Simulation summary

Task: estimate the PBEsol result for Co substituting for Si at the Σ3 (112)[1-10] symmetric tilt grain boundary in fluorite CoSi2 (number of solute atoms per unit GB area = 0.96 nm⁻²) (remark: not checked against measurements).
Answer: most-stable-site segregation energy, bulk CoSi2 same-site reference, negative when bound -0.87 eV

Q: What does harmonic transition-state theory on RPBE//rev-vdW-DF2 give for the reaction SiH* → H* + Si* on Si-terminated C49-TiSi2(021) (axes a < c < b)?
A: The base-10 logarithm of the forward reaction rate constant in s⁻¹ at 200 °C is 8.1, the base-10 logarithm of the forward reaction rate constant in s⁻¹ at 300 °C is 8.9, the base-10 logarithm of the forward reaction rate constant in s⁻¹ at 400 °C is 9.5 and the log10 of the reverse rate constant in s⁻¹ at 300 °C, per site at unit coverages is 9.2.

Task: estimate the harmonic transition-state theory on rev-vdW-DF2 result for N(CH3)2 transfer from adsorbed Al(N(CH3)2)2I to the Al-terminated Al3Ta(110) surface to leave adsorbed Al(N(CH3)2)I (remark: this method missed its lab check on barriers).
Answer: base-10 logarithm of the forward reaction rate constant in s⁻¹ at 200 °C 3.3, base-10 logarithm of the forward reaction rate constant in s⁻¹ at 300 °C 5.1, base-10 logarithm of the forward reaction rate constant in s⁻¹ at 400 °C 6.3, log10 of the reverse rate constant in s⁻¹ at 300 °C, per site at unit coverages 6.9 and log10 of the reactive sticking probability at 300 °C 0.0

Task: estimate the DD-PBE0 on HSE06 geometries result for copper on the titanium site (Cu_Ti) in anatase titanium dioxide (charge -1, spin 1, about D2d symmetry, nucleus: Ti with 6 O at 1.87 to 1.98 Å, 3.74 Å from the atom with the most spin, mean of 4 alike).
Answer: net unpaired spin inside the atomic Voronoi polyhedron 0.018 electrons

Q: What does r²SCAN give for P21/c-phase HfO2 with an uncompensated oxygen-vacancy concentration of 3.12% of oxygen sites (lattice-matched to the (001) plane of the polar phase at -2% biaxial strain, in its own lowest-energy orientation, Hf32O62 supercell) (remark: not checked against measurements)?
A: The mean static dielectric constant at fixed strain is 17.1, the zero-frequency out-of-plane permittivity, strain-clamped, with the long axis along the film normal and an in-plane twofold axis is 14.7, the tr(ε_∞)/3 is 5.00, the smallest principal static relative permittivity, strain-clamped is 14.3, the middle principal static relative permittivity at fixed strain is 18.1 and the largest eigenvalue of the static dielectric tensor at fixed strain is 18.9.

Q: What does r²SCAN give for InAs (F-43m) with Ge replacing 3.12% of the As atoms (5.6×10²⁰ cm⁻³) (charge-neutral periodic doping, cell fixed to the undoped r2SCAN+rVV10 lattice, dopant site symmetry -43m) (remark: not checked against measurements)?
A: The mean NN distance d_NN of Ge is 2.586 Å, the off-centre displacement of germanium is 0.00 Å and the average distance from the original host atom to its nearest neighbors before substitution is 2.634 Å.

Task: estimate the transition-state theory on optB88-vdW//r2SCAN+rVV10 result for the reaction [CH3O3S]* + HfCl4 → Cl* + [CH3O3S]HfCl3* at a full inhibitor layer of methanesulfonic acid (bound by MeSO3H → CH3SO3* + ½ H2; 6.1 per nm²), less one molecule per cell, on bare tungsten(110) (surface cell area 1.48 nm², p = 10 Pa) (remark: not checked against measurements; an unconfirmed saddle; with estimated vibrations).
Answer: log k (base 10, k in s⁻¹) for the surface reaction from the adsorbed state at 250 °C 5.9

Q: What does r2SCAN-D4//rev-vdW-DF2 give for solid Zr(C11H19NSi)Cl2 (C11H19NSi has SMILES CC(C)(C)[N-][Si](C)(C)c1ccc[cH-]1) (hypothetical molecular crystal isostructural with the Ti analogue, space group P-1, 2 f.u. per primitive cell, ordered approximation to a disordered crystal) (remark: the same calculation in rev-vdW-DF2 missed its lab check on differences between like compounds)?
A: The magnitude of the static lattice energy (vibrations neglected) is 90.6 kJ mol⁻¹, the approximate solid-to-gas enthalpy change at 298 K (static energy change − 2RT) is 85.7 kJ mol⁻¹ and the D4 dispersion contribution to the static sublimation energy is 58.5 kJ mol⁻¹.

Q: What does RPBE//r2SCAN+rVV10 give for the reaction AlBr* + 2 F* → Al vacancy + AlF2Br(g) at a top Al atom (originally bonded to 3 O and 3 F) on fluorinated α-Al2O3(0001), with 15.3 F per nm² (1.37 nm² cell) (remark: not checked against measurements)?
A: The E_des(etch product) is 1.02 eV.

Task: estimate the r2SCAN-D4//ωB97X-D3(BJ) result for electron-impact ion-pair formation from gas-phase AsH(NH2) giving As(NH2)⁺ and H⁻ (remark: not checked against measurements).
Answer: thermodynamic threshold energy at 0 K 9.79 eV

Task: estimate the transition-state theory on HSE06-D3(BJ)//r2SCAN+rVV10 result for the reaction O-H* + Mo(C6H6)2 → O-Mo(C6H6)(C6H6·H)* at a full inhibitor layer of (dimethylamino)trimethylsilane (bound by SiMe3(NMe2) + H* → SiC3H9* + C2H7N; 2.8 per nm²), less one molecule per cell, on amorphous SiO2 with 4.1 OH/nm² (surface cell area 1.45 nm², p = 10 Pa) (remark: not checked against measurements; a structure isn't fully relaxed; one patch of a glass that a learned potential made; the slab has a lower form; with estimated vibrations).
Answer: log10(r_fwd / s⁻¹) per site at 250 °C, reverse reaction neglected -15.5

Task: estimate the ωB97X-D3(BJ) result for the gas-phase reaction MoOCl4 + SiCl(OSiH3)3 → Mo(OSi(OSiH3)3)Cl5 (second reactant: a molecular model of a chloride; surface modeled: silica).
Answer: entropy of activation at 298 K with respect to the free reactants (singlet channel, 1 bar standard state) -231.0 J/(mol K) and ZPE correction to the singlet barrier height measured from the isolated reactants 4.9 kJ mol⁻¹

Task: estimate the transition-state theory on r2SCAN+rVV10 result for the reaction SiMe3(NMe2) → SiMe3* + NMe2* (SiMe3(NMe2) = (dimethylamino)trimethylsilane) on aminated m-HfO2(001) (3.8 μ-NH2 and 3.8 μ-OH per nm²) (surface cell area 1.06 nm², p = 10 Pa) (remark: this method missed its lab check on sticking probabilities; the product can fall back, so it assumes a further step that takes 1 s; the slab has a lower form; with estimated vibrations).
Answer: common logarithm of the net per-site reaction rate in s⁻¹ at 150 °C, competition from other reactions ignored -16.8, common logarithm of the net per-site reaction rate in s⁻¹ at 250 °C, competition from other reactions ignored -16.6, common logarithm of the net per-site reaction rate in s⁻¹ at 350 °C, competition from other reactions ignored -16.4 and common logarithm of the net per-site reaction rate in s⁻¹ at 450 °C, competition from other reactions ignored -16.3

Q: What does ωB97M-V//ωB97X-D3(BJ) give for gaseous RuCl2(NH2)⁺ (cation of: amidodichlororuthenium)?
A: The spin multiplicity of the lowest electronic state is 3.

Q: What does LDA give for SrTiO3 (perovskite, 8 f.u.) with 1 Al-for-Ti and 1 Nb-for-Ti substitutions (lowest-energy ordering sampled, stress-free Pm structure, pseudocubic axes labeled so that a ≤ b ≤ c) (remark: not checked against measurements)?
A: The cell parameter a is 3.843 Å, the lattice constant b is 3.843 Å, the unit-cell edge length c is 3.874 Å, the V_cell/Z is 57.22 Å^3 and the mean interoctahedral B–X–B bond angle is 171.6 deg.

Task: estimate the CCSD(T) with measured sublimation enthalpies result for the reaction RuCl2(CO)3(g) + 2 SiH(CH3)3(g) → Ru(s) + 2 SiCl(CH3)3(g) + 3 CO(g) + H2(g).
Answer: ΔH_rxn(298 K) -1.15 eV